{"compound": "the aqueous cleavage of the Zr-O bond of Zr(OH)F2-OZr(OH)3 (a cluster model of ZrO2) by HF with H3O⁺", "system": "3 further explicit waters, etchant at 1 mol/L, its parts already together, a path on which the metal first binds the new group", "method": "r2SCAN-D4/SMD//B3LYP-D4", "remark": "this method missed its lab check; the metal has fewer neighbors than in many solids, so may react far more easily than its film; the metal may hold too few waters; ωB97M-V's barriers on metals are below measured ones; forms with a further bridge, which can be much lower, were left out", "Gibbs energy barrier at 25 °C (largest rise from the reactants or any minimum reached first) [kJ/mol]": 52.8, "log10 of the Eyring rate per bond in s⁻¹ (25 °C, 1 mol/L of preassociated etchant)": 3.5}
{"compound": "the aqueous cleavage of the Si-N bond of Si(NH2)2F-N(SiH3)2 (a cluster model of silicon nitride) by H2PO4⁻", "system": "3 further explicit waters, etchant at 1 mol/L, associative path", "method": "LC-ωPBE-D3(BJ)/SMD//B3LYP-D4", "remark": "this method missed its lab check; probably overstates the barrier, as another protonated group would leave first; ωB97M-V's Si-N barriers are far below those from measured etch rates", "Gibbs energy barrier at 25 °C (largest rise from the reactants or any minimum reached first) [kJ/mol]": 56.1, "log10 of the Eyring rate per bond in s⁻¹ (25 °C, 1 mol/L of etchant)": 3.0}
{"compound": "the aqueous cleavage of the Si-C bond of Si(OH)F2-CH2SiH3 (a cluster model of SiC or SiCO) by HF with H3O⁺", "system": "3 further explicit waters, etchant at 1 mol/L, its parts already together, associative path", "method": "ωB97M-V/SMD//B3LYP-D4", "remark": "this method missed its lab check", "Gibbs energy barrier at 25 °C (largest rise from the reactants or any minimum reached first) [kJ/mol]": 144.3, "log10 of the Eyring rate per bond in s⁻¹ (25 °C, 1 mol/L of preassociated etchant)": -12.5}
{"compound": "aqueous-phase oxidation of In(OH)2(H2O)-AsH2 (a model cluster for InAs) with H2O2 at the In-As bond", "system": "6 further explicit waters, etchant at 1 mol/L, an alternative to the lowest path found, multistep oxidation", "method": "LC-ωPBE-D3(BJ)/SMD//B3LYP-D4", "remark": "this method missed its lab check; the metal has fewer neighbors than in many solids, so may react far more easily than its film; the metal may hold too few waters; ωB97M-V's barriers on metals are below measured ones", "Gibbs energy barrier at 25 °C (largest rise from the reactants or any minimum reached first) [kJ/mol]": 141.5}